First-principles data

[PBE0@PBE] Sb₂STe₂, 2D slab, ε_biax = -2.4% in plane: electron affinity = 3.57 eV
[LDA] HfSSe, sheet, +0.75% biaxial strain in its plane (remark: doubtful): electron affinity = 5.20 eV
[HSE06] WMo₂S₆, 2D slab: electron affinity = 4.18 eV
[WC] As₆SSe₄Te₄, 2D slab (remark: doubtful): electron affinity = 4.47 eV
[PBE] WMoS₂Se₂, 2D slab, ε_biax = +0.8% in plane (remark: doubtful): electron affinity = 3.82 eV
[revPBE+D3(BJ)] BiSbS₃, 2D slab: electron affinity = 4.83 eV
[HSE06@PBE] GaSe, 2D slab, uniaxial ε = +0.5% along the shortest lattice translation: electron affinity = 3.73 eV
[r²SCAN] SnO, sheet: electron affinity = 2.75 eV
[PBE+SOC] InSbSTe₂, 2D slab, with the lattice vectors of BiSbSTe₂ (remark: doubtful): electron affinity = 5.14 eV
[HSE06@PBE] Mg₂GeSe₆S, 2D slab: electron affinity = 4.36 eV
[PBE] HfZr₂S₆, 2D slab, +0.75% in-plane uniaxial strain perpendicular to the shortest lattice vector: electron affinity = 5.32 eV
[LDA+SOC] PdTe₂, 2D slab: electron affinity = 4.15 eV